{"compound": "Be12SiB6", "space_group": "Pmm2", "system": "wavelength: 633, thickness: 10", "method": "PBEsol, from the optical spectrum", "plasma energy of the free electrons [eV]": 4.43}
{"compound": "KTe2", "space_group": "Immm", "method": "r²SCAN, from the optical spectrum", "plasma energy of the free electrons [eV]": 6.87}
{"compound": "yttrium disulfide", "space_group": "P4/nmm", "method": "r²SCAN, from the optical spectrum", "plasma energy of the free electrons [eV]": 5.51}
{"compound": "HfNb3S8", "space_group": "P2/m", "method": "r²SCAN, from the optical spectrum", "plasma energy of the free electrons [eV]": 2.66}
{"compound": "Th6IrS4", "space_group": "Cmcm", "method": "r²SCAN, from the optical spectrum", "plasma energy of the free electrons [eV]": 2.78}
{"compound": "BiTe", "space_group": "Fm-3m", "method": "r²SCAN+rVV10, from the optical spectrum", "plasma energy of the free electrons [eV]": 10.21}
{"compound": "Li4CuHgGe2", "space_group": "P-4m2", "method": "r²SCAN+rVV10, from the optical spectrum", "plasma energy of the free electrons [eV]": 5.40}
{"compound": "Ta5GaSn2", "space_group": "I4/mcm", "method": "r²SCAN, from the optical spectrum", "plasma energy of the free electrons [eV]": 3.14}
{"compound": "Li15Mg9Pd11AgSn12", "space_group": "P3m1", "system": "wavelength: 633, thickness: 10", "method": "PBEsol, from the optical spectrum", "plasma energy of the free electrons [eV]": 5.80}
{"compound": "Hf2N2Cl", "space_group": "P-3m1", "method": "r²SCAN, from the optical spectrum", "plasma energy of the free electrons [eV]": 3.20}
{"compound": "Cu4ZnS5", "space_group": "P3m1", "method": "r²SCAN, from the optical spectrum", "plasma energy of the free electrons [eV]": 3.00}
{"compound": "Sc3SiN", "space_group": "Pm-3m", "method": "r²SCAN, from the optical spectrum", "plasma energy of the free electrons [eV]": 4.11}
{"compound": "Na2Al2GeSb", "space_group": "P4mm", "method": "r²SCAN, from the optical spectrum", "plasma energy of the free electrons [eV]": 4.38}
{"compound": "Y3N2S", "space_group": "P-3m1", "method": "r²SCAN, from the optical spectrum", "plasma energy of the free electrons [eV]": 3.66}
{"compound": "fluorite-type CoSi2", "space_group": "Fm-3m", "method": "r²SCAN, from the optical spectrum", "plasma energy of the free electrons [eV]": 6.56, "experimental value": "plasma energy 5.8 eV (optical)"}
{"compound": "CaLaMg2Au3Te2", "space_group": "P4/nmm", "method": "r²SCAN, from the optical spectrum", "plasma energy of the free electrons [eV]": 3.71}